tetragonal NaC(110) surface [I4$_1$/acd, #142], 4.8 Å film
functional: PBE
ionization potential: 4.63 eV

hexagonal ZrN(10-10) surface [P6$_3$/mmc, #194], 5.5 Å film
functional: PBE
mean distance to the nearest neighbour: 2.207 Å
distance between the film's outermost nuclei: 4.069 Å
shortest distance between two atoms: 2.186 Å